| Formula | Symmetry | Functional | Result |
|---|---|---|---|
| GaIr2Ta2Sb | I-42d | DFT-r2SCAN | main component Vzz of the EFG tensor at Ta -6.89 ×10²¹ V/m²; EFG asymmetry (Ta) 0.96; absolute value of the nuclear quadrupole coupling constant of tantalum 528 MHz; highest-frequency Ta NQR line 102 MHz; main component Vzz of the EFG tensor at Ga -0.84 ×10²¹ V/m²; EFG asymmetry (Ga) 0.00 |
| AgPd2Y2 | P4/mbm | DFT-r2SCAN | main component Vzz of the EFG tensor at Y 4.20 ×10²¹ V/m²; EFG asymmetry (Y) 0.14; main component Vzz of the EFG tensor at Pd 8.83 ×10²¹ V/m²; EFG asymmetry (Pd) 0.49; absolute value of the nuclear quadrupole coupling constant of palladium 141 MHz; highest-frequency Pd NQR line 40.5 MHz |
| monoclinic InSe | C2/m | r2SCAN+rVV10 | main component Vzz of the EFG tensor at In -14.8 ×10²¹ V/m²; EFG asymmetry (In) 0.29; absolute value of the nuclear quadrupole coupling constant of indium 277 MHz; highest-frequency In NQR line 45.8 MHz; main component Vzz of the EFG tensor at Se -6.78 ×10²¹ V/m²; EFG asymmetry (Se) 0.39 |
| AuSr4N | I41/a | DFT-r2SCAN | main component Vzz of the EFG tensor at Sr -13.0 ×10²¹ V/m²; EFG asymmetry (Sr) 0.42; absolute value of the nuclear quadrupole coupling constant of strontium 96.1 MHz; highest-frequency Sr NQR line 15.8 MHz; main component Vzz of the EFG tensor at N 1.59 ×10²¹ V/m²; EFG asymmetry (N) 0.00 |
| thenardite (Na2SO4) | - | DFT-r2SCAN | main component Vzz of the EFG tensor at Na -1.18 ×10²¹ V/m²; EFG asymmetry (Na) 0.58; absolute value of the nuclear quadrupole coupling constant of sodium 2.97 MHz; highest-frequency Na NQR line 1.57 MHz; main component Vzz of the EFG tensor at S 0.34 ×10²¹ V/m²; EFG asymmetry (S) 0.36 |
| TlCsGe2F6 | C2/c | DFT-r2SCAN | main component Vzz of the EFG tensor at Ge -18.5 ×10²¹ V/m²; EFG asymmetry (Ge) 0.12; absolute value of the nuclear quadrupole coupling constant of germanium 87.7 MHz; highest-frequency Ge NQR line 14.6 MHz |
| Pt3B2 | R-3c | DFT-r2SCAN | main component Vzz of the EFG tensor at B 1.17 ×10²¹ V/m²; EFG asymmetry (B) 0.00; absolute value of the nuclear quadrupole coupling constant of boron 1.15 MHz; highest-frequency B NQR line 0.574 MHz |
| Ba4CaMg3 | Pmmm | DFT-r2SCAN | main component Vzz of the EFG tensor at Ca 1.00 ×10²¹ V/m²; EFG asymmetry (Ca) 0.94; absolute value of the nuclear quadrupole coupling constant of calcium 0.982 MHz; highest-frequency Ca NQR line 0.191 MHz |
| PdZr6As2 | P-62m | DFT-r2SCAN | main component Vzz of the EFG tensor at As 0.15 ×10²¹ V/m²; EFG asymmetry (As) 0.00; absolute value of the nuclear quadrupole coupling constant of arsenic 1.15 MHz; highest-frequency As NQR line 0.576 MHz |
| ReCsBr4 | Pbca | r2SCAN+rVV10 | main component Vzz of the EFG tensor at Cs 3.03 ×10²¹ V/m²; EFG asymmetry (Cs) 0.72; absolute value of the nuclear quadrupole coupling constant of cesium 0.251 MHz; highest-frequency Cs NQR line 0.051 MHz; main component Vzz of the EFG tensor at Re 42.8 ×10²¹ V/m²; EFG asymmetry (Re) 0.01 |
| LaCoNiGe2 | I-4m2 | DFT-r2SCAN | main component Vzz of the EFG tensor at Ge 9.65 ×10²¹ V/m²; EFG asymmetry (Ge) 0.01; absolute value of the nuclear quadrupole coupling constant of germanium 45.8 MHz; highest-frequency Ge NQR line 7.63 MHz |
| Cr2Ag5Cl12 | C2/m | r2SCAN+U | main component Vzz of the EFG tensor at Cr -3.53 ×10²¹ V/m²; EFG asymmetry (Cr) 0.20; absolute value of the nuclear quadrupole coupling constant of chromium 12.8 MHz; highest-frequency Cr NQR line 6.44 MHz |
| RhS2O6F2 | P-1 | r2SCAN+rVV10 | main component Vzz of the EFG tensor at F 24.6 ×10²¹ V/m²; EFG asymmetry (F) 0.00 |
| HgIn4As4Se | R3m | r2SCAN+rVV10 | main component Vzz of the EFG tensor at Se 7.42 ×10²¹ V/m²; EFG asymmetry (Se) 0.00 |
| AgNdBaTe2Se | Cmcm | r2SCAN+rVV10 | main component Vzz of the EFG tensor at Te 14.2 ×10²¹ V/m²; EFG asymmetry (Te) 0.01; main component Vzz of the EFG tensor at Se 9.30 ×10²¹ V/m²; EFG asymmetry (Se) 1 |
| O3-NaVS2 | R-3m | DFT-r2SCAN | main component Vzz of the EFG tensor at Na -0.41 ×10²¹ V/m²; EFG asymmetry (Na) 0.39; absolute value of the nuclear quadrupole coupling constant of sodium 1.03 MHz; highest-frequency Na NQR line 0.527 MHz; main component Vzz of the EFG tensor at V -5.47 ×10²¹ V/m²; EFG asymmetry (V) 0.45 |
| NiRh3Al4 | P4/mmm | DFT-r2SCAN | main component Vzz of the EFG tensor at Ni 1.23 ×10²¹ V/m²; EFG asymmetry (Ni) 0.00; absolute value of the nuclear quadrupole coupling constant of nickel 4.83 MHz; highest-frequency Ni NQR line 2.41 MHz |
| AlMgBa | I4/mmm | DFT-r2SCAN | main component Vzz of the EFG tensor at Ba 1.40 ×10²¹ V/m²; EFG asymmetry (Ba) 0.00; absolute value of the nuclear quadrupole coupling constant of barium 7.99 MHz; highest-frequency Ba NQR line 4.00 MHz; main component Vzz of the EFG tensor at Mg 1.39 ×10²¹ V/m²; EFG asymmetry (Mg) 0.69 |
| ScYSb2 | P4/mmm | r2SCAN+rVV10 | main component Vzz of the EFG tensor at Y 0.31 ×10²¹ V/m²; EFG asymmetry (Y) 0.00; main component Vzz of the EFG tensor at Sc -0.14 ×10²¹ V/m²; EFG asymmetry (Sc) 0.00; absolute value of the nuclear quadrupole coupling constant of scandium 0.745 MHz; highest-frequency Sc NQR line 0.160 MHz |
| AlHfRu2 | P4/mmm | DFT-r2SCAN | main component Vzz of the EFG tensor at Ru -5.68 ×10²¹ V/m²; EFG asymmetry (Ru) 0.02; absolute value of the nuclear quadrupole coupling constant of ruthenium 63.2 MHz; highest-frequency Ru NQR line 19.0 MHz; main component Vzz of the EFG tensor at Hf 2.57 ×10²¹ V/m²; EFG asymmetry (Hf) 0.00 |
| GaPdY | Pnma | DFT-r2SCAN | main component Vzz of the EFG tensor at Y 1.96 ×10²¹ V/m²; EFG asymmetry (Y) 0.63; main component Vzz of the EFG tensor at Ga 7.01 ×10²¹ V/m²; EFG asymmetry (Ga) 0.06; absolute value of the nuclear quadrupole coupling constant of gallium 29.0 MHz; highest-frequency Ga NQR line 14.5 MHz |
| ordered BeSe0.5S0.5 | P-4m2 | DFT-r2SCAN | main component Vzz of the EFG tensor at Be -0.02 ×10²¹ V/m²; EFG asymmetry (Be) 0.34; absolute value of the nuclear quadrupole coupling constant of beryllium 0.025 MHz; highest-frequency Be NQR line 0.013 MHz; main component Vzz of the EFG tensor at Se 2.65 ×10²¹ V/m²; EFG asymmetry (Se) 0.00 |
| Ba2InGa4Ge3 | P-4m2 | DFT-r2SCAN | main component Vzz of the EFG tensor at Ba 1.06 ×10²¹ V/m²; EFG asymmetry (Ba) 0.34; absolute value of the nuclear quadrupole coupling constant of barium 6.02 MHz; highest-frequency Ba NQR line 3.07 MHz; main component Vzz of the EFG tensor at In -9.53 ×10²¹ V/m²; EFG asymmetry (In) 0.00 |
| Cu2CsBr2Cl | Cmcm | r2SCAN+rVV10 | main component Vzz of the EFG tensor at Cl -3.64 ×10²¹ V/m²; EFG asymmetry (Cl) 0.40; absolute value of the nuclear quadrupole coupling constant of chlorine 7.19 MHz; highest-frequency Cl NQR line 3.69 MHz |